First-principles data

gas-phase abstraction by OH from Zr(N(CH3)2)4, giving Zr(CH3NCH2)(N(CH3)2)3 + H2O
functional: PW6B95-D3(BJ)//ωB97X-D3(BJ)
remark: the same calculation in ωB97M-V missed its lab check on transition metals' reaction enthalpies
enthalpy of reaction at 298 K: -129.7 kJ mol⁻¹

RhCl(PF3)2* dissociation to Rh(PF3)2* + Cl* on CO/Rh(111) with 7.6 CO species/nm², cell cross-section 1.57 nm^2
functional: r2SCAN+rVV10//rev-vdW-DF2
remark: the same calculation in rev-vdW-DF2 missed its lab check on clean surfaces' barriers; the slab's lower magnetic state isn't used
activation energy from the adsorbed reactant: 0.16 eV
transition-state energy relative to the gas-phase reactant: -2.96 eV
difference in gas-referenced transition-state energy between the covered and clean surfaces (covered − clean): 0.70 eV

amorphous In-Ga-O with In:Ga = 1:5, O atom (bonded to 3 Ga; 2.78 Å from the defect) at an O vacancy holding one H (charge -1; as H on metal; the missing O was bonded to 1 In and 2 Ga; nearest metals Ga at 1.7 Å, In at 1.9 Å, Ga at 2.1 Å, Ga at 3.1 Å and Ga at 3.6 Å)
functional: HSE06 on r2SCAN geometries
remark: such values missed their lab check; a learned potential made the glass; metals trap two of the electrons, and in HSE06 such forms are almost never as stable as charge +1
¹⁷O NMR quadrupolar coupling parameter C_Q: 4.62 MHz

InP, tantalum substituting for indium, total magnetization (μB): 1 for q = +1, 2 for q = 0
functional: DFT-HSE06
remark: from an extrapolated curve; such barriers missed their lab check, and real ones can be far lower
Eb,p (classical, CC diagram, q = 0 before capture): 1.41 eV

isolated HfO2(010) slab of 6 cation layers cleaved from the bulk polar orthorhombic Pmn21 phase, 1 adsorbed H2O per face per 26 Å² surface unit cell, indices based on a 3.4 × 5.1 × 3.8 Å unit cell
functional: r2SCAN+rVV10
remark: this method missed its lab check
specific surface energy (mean of both faces, relative to the crystal and free H2O at 0 K): 0.6 J/m^2
[E(slab + n H2O) − E(bare slab) − n E(H2O)]/n: -1.226 eV

an extra Si atom in amorphous Ta40W35Si25, relaxed from the largest voids, mean over sites
functional: PBEsol on r2SCAN geometries
remark: not checked against measurements; a learned potential made the glass; the glass settled further at some sites
insertion energy relative to bulk Si: -0.13 eV

one Cd atom on a substrate-free 1T-PtS2 single layer with an isolated S vacancy in the upper atomic plane of S, landing site for approach from below
functional: r2SCAN+rVV10
remark: this method missed its lab check
height relative to the layer mid-plane (negative below): -3.25 Å

Al [#225], Ir dissolved
functional: optB86b-vdW on r2SCAN geometries
remark: the same calculation in r2SCAN missed its lab check on differences between solutes
equilibrium vacancy-mechanism diffusion activation energy Q, measured from its lowest-energy site: 1.94 eV